Simulation summary

When MgMo2O4 (space group Fd-3m) (at 12 GPa) is calculated with DFT-r2SCAN, the a-axis lattice constant is 8.382 Å, the ρ_calc is 6.321 g/cm3, the average distance from each atom to its closest neighbor is 1.903 Å, the minimum distance from Mo to its nearest neighbors is 2.087 Å, the longest center-to-vertex distance in the Mo coordination polyhedron is 2.087 Å and the volumetric strain is -4.878 %.

When TlLi2AsO4 (space group I-42m) is calculated with DFT (LDA), the relative permittivity εr (electronic contribution, averaged over directions) is 4.062, the isotropically averaged refractive index n(λ → ∞) is 2.016 and the signed birefringence (nε − nω) is -0.017.

We ran r²SCAN+SOC on TiW3CN3 (space group P4mm) and found that its density of electronic states g(E) within roughly 0.2 eV on either side of the Fermi level is 0.428 states/eV per atom.

When PdBaH6 (space group R-3m) is calculated with DFT-PBEsol, the V/N is 11 Å³/atom.

We ran DFT-r2SCAN on FeRu3Ga12 (space group Amm2) (+3.6% biaxial strain in the (001) plane, other dimensions held) and found that its E(ε) − E(0) is 35.07 meV per atom and its average in-plane stress (tensile positive) is 8.393 GPa.

We ran DFT-r2SCAN on Li2NaRbSe2 (space group P4mm) and found that its electron effective mass m* is 0.31 m₀.

When ZnLiRbSe2 (space group I-4m2) is calculated with DFT (LDA), the directionally averaged hole effective mass (harmonic mean) is 0.489 m₀.

When Na2LiMoF6 (space group Fm-3m) is calculated with MS0, the formation energy is -2.6 eV per atom.

We ran DFT-PBEsol on PdNbGe (space group I4mm) and found that its Debye characteristic temperature from elastic data is 290.8 K.

We ran MS-B86bl on SrCaSn2TeS3 (space group Pm) and found that its calculated minimum direct band gap is 1.222 eV.

We ran DFT-r2SCAN on KCuTe (space group Cmcm) (remark: without LO-TO splitting) and found that its ω_max(Γ) is 280 cm⁻¹.

When AlZr2N (space group R-3m) is calculated with DFT-PBEsol, the density of electronic states g(E) within roughly 0.2 eV on either side of the Fermi level is 0.371 states/eV per atom and the average Fermi velocity is 4.526 10⁵ m/s.

When NiB4 (space group R-3m) ((0001) biaxial strain, ε = -2%) is calculated with DFT-PBEsol, the density of electronic states g(E) within roughly 0.2 eV on either side of the Fermi level is 0.165 states/eV per atom, the E(ε) − E(0) is 7.548 meV per atom and the average in-plane stress (tensile positive) is -8.418 GPa.

When Al3PdTaTi (space group Amm2) is calculated with WC, the calculated E_gap is 0.0 eV.

When CoGaLa2O6 (space group R-3) is calculated with r²SCAN-L (remark: doubtful: the cell isn't fully relaxed), the V/N is 11 Å³/atom.

We ran DFT-PBEsol on InLuSi2O7 (space group C2) and found that its εs is 9.

We ran MS1 on Lu2CCl2 (space group R-3m) and found that its calculated E_gap is 1.1 eV.

When Pb4Mg3S7 (space group R-3m) (uniaxial strain ε = +2.25% along [0001]) is calculated with r²SCAN+SOC, the density of electronic states g(E) within roughly 0.4 eV on either side of the Fermi level is 0.053 states/eV per atom.

When AlGaInAs3 (space group C2221) is calculated with evGW0@r²SCAN, the calculated E_gap is 1.6 eV.

We ran r²SCAN-L on Ga2La6NO (space group Fm-3m) (remark: doubtful) and found that its density of electronic states g(E) within roughly 0.2 eV on either side of the Fermi level is 0.497 states/eV per atom.

We ran optB86b-vdW on CaNaP (space group F-43m) and found that its calculated E_gap is 1.9 eV.

When CuSc2La (space group P4mm) is calculated with SevenNet-l3i5 (machine-learned potential), the V/N is 24 Å³/atom.

When Al5In2As6Sb (space group R3m) ((0001) biaxial strain, ε = -2.25%) is calculated with r²SCAN+D3(BJ), the V/N is 24 Å³/atom.

When Mg3BN3 (space group P63/mmc) is calculated with DFT-PBEsol, the minimum optical phonon frequency ω_min at the Γ point (imaginary modes negative) is 49.87 cm⁻¹.

We ran DFT-r2SCAN on Al2GaIn3P4As2 (space group Cm) and found that its εs is 12.

We ran DFT-HSE06 on Au2CdGeS3Se (space group Cm) and found that its V/N is 24 Å³/atom.

We ran DFT (LDA) on Zr3Ir2CuAl3 (space group P-62m) and found that its V/N is 16 Å³/atom.

We ran DFT-HSE06 on RhLa2 (space group Pnnm) and found that its transverse acoustic velocity vT in polycrystalline form is 1.581 km s⁻¹ and its Debye characteristic temperature from elastic data is 164.1 K.

When SnHfTa2Se8 (space group C2/m) is calculated with HISS, the density of electronic states g(E) within roughly 0.4 eV on either side of the Fermi level is 0.216 states/eV per atom.

We ran optB88-vdW on Ti2La2SiO9 (space group C2/m) (remark: doubtful: it includes the strain energy of another functional's geometry) and found that its formation energy is -3.6 eV per atom.

When AgAuCs4As2 (space group C2/m) is calculated with DFT-HSE06, the calculated E_gap is 1.5 eV.

When Pt3PdHf4Ge4 (space group P-43m) is calculated with PET-MAD-S 1.6 (machine-learned potential), the V/N is 19 Å³/atom.